Computed values

When Ti3MnCo4 (space group R-3m) is calculated with r²SCAN, the volume is 12.9 Å³/atom.
When Sr3La4O9 (space group Cc) is calculated with r²SCAN, the bulk modulus is 99 GPa.
We ran r²SCAN on Nb5Se4(310) surface (space group I4/m) and found that its surface energy is 0.68 J/m2.
When Mg3ZnTe4 (space group P-4m2) is calculated with r²SCAN+rVV10, the calculated least direct gap is 2.47 eV.
When CuAl7Ti8N16(031) surface (space group P-1) is calculated with GGA-PBEsol, the work function is 3.11 eV.
When ThSc2Mg (space group P4/mmm) is calculated with r²SCAN, the density is 5.57 g/cm³, the energy above competing phases is 0 meV/atom, the cohesive energy is 3.95 eV/atom and the states at Fermi level is 1.00 per eV per atom.
When C4O2N10 (space group P212121) is calculated with HSE, the calculated band gap is 3.26 eV.
We ran r²SCAN on Zr2AlSi2(121) surface (space group Immm) (slab: large) and found that its adsorption energy of O by r2SCAN is -1.521 eV.